{"formula": "Al3 In1 N8 Sc4", "sg": "R3m", "xc": "GGA-PBEsol", "lowest Γ-point phonon frequency excluding acoustic modes (imaginary reported as negative) [cm^-1]": 75.02}
{"formula": "VReS3Se", "sg": "P3m1", "xc": "rVV10", "remark": "without LO-TO splitting", "highest Γ-point phonon frequency [cm^-1]": 404}